Formula, Symmetry, Functional, Direct absorption at 589 nm [per μm], Efficiency of an ideal solar cell 0.5 μm thick by direct absorption [%]
CaTe, #221, r2SCAN shifted to the HSE06 gap with spin–orbit coupling, 6.5, 2.5
Yb2Mn2O7, #227, r2SCAN+U shifted to the HSE06 gap, 0.00, 4.8
PaIrSn, F-43m, r2SCAN shifted to the HSE06 gap, 44, 24.6
AuAsF6, #206, r2SCAN shifted to the HSE06 gap, 0.00, 5.1